First-principles data

compound, space group, functional, volume per atom [Å³ per atom]
GeWO₄, #65, r2SCAN+U, 10.4